Computed values

ordered Na₀.₅Li₀.₅RuS₃ (C2, no. 5) | r²SCAN | heat of formation: -0.62 eV atom⁻¹
ordered Ge₀.₇₅Si₀.₂₅ (P2₁/m, no. 11), (001) biaxial strain, ε = +1% | Tersoff (force field) | lowest optical phonon frequency at Γ (imaginary shown as negative): 107.4 1/cm